- Cu5Sc5O13 [P1]: r2SCAN meta-GGA incompressibility 150 GPa
- Hf$_3$SnO$_8$ [P$\bar{1}$, triclinic]: r2SCAN+rVV10 incompressibility 209 GPa
- Zn2AlPN4 [I-4]: derived from a search for surface states (r2SCAN) bulk bandgap retention at the surface with a semilocal functional 49 %
- Sc$_2$In$_4$O$_9$ [P$\bar{3}$c1, trigonal]: r2SCAN+rVV10 crystallographic density D$_x$ 6.23 g cm⁻³, energy above the lowest-energy combination of other phases 37 meV per atom, cohesive energy (E$_{coh}$) 5.52 eV atom⁻¹
- BeIn$_2$Se$_4$ [I$\bar{4}$2m, tetragonal]: r2SCAN meta-GGA theoretical energy band gap 1.53 eV
- ScGaO3 [C2/m]: HSE06 hybrid DFT theoretical smallest direct gap 5.33 eV, crystallographic density D$_x$ 4.58 g cm⁻³, energy above the lowest-energy combination of other phases -10 meV per atom
- Au3Sn [I4/mmm], (211) surface: r2SCAN meta-GGA surface energy γ 0.49 J m-2
- Sb$_2$Se [P$\bar{3}$m1, trigonal]: r2SCAN+D4 net magnetic moment μ 0.00 μ_B/atom